DFT results

SnC (Imm2); r²SCAN+rVV10 (remark: doubtful: it includes the strain energy of another functional's geometry); formation energy per atom 1.03 eV per atom
inverse perovskite Ba3PbO (Pm-3m), -1.6% biaxial strain in the (001) plane; MACE-MPA-0 (machine-learned potential); strain energy 3.930 meV per atom; mean in-plane normal stress in the tension-positive convention -1.206 GPa
MoSe₂, 2D slab, biaxial strain ε_∥ = -1%; PBEsol (remark: without LO-TO splitting); highest-frequency Γ mode without LO–TO splitting 359 1/cm
HgMnF₃ (Cmcm); r2SCAN; maximum atom-resolved spin moment 4.170 μ_B